Computed values

At the HSE06-D3(BJ) level, the band of the antisymmetric Si-O stretch of O bonded to two Si (one mode per cell) at the reacting site after the step O-SiMe3* + SiCl4 → O-SiCl3* + SiMe3Cl (earlier: SiMe3(NMe2) binds at O-H and loses NMe2 as HNMe2) on SiO2(101) (α-cristobalite, 4.9 single silanols/nm²) (1.6 nm² cell) (remark: not checked against measurements; the product may have lower forms) shows an IR band intensity per simulation cell (electric field along the surface normal) of 400 km/mol.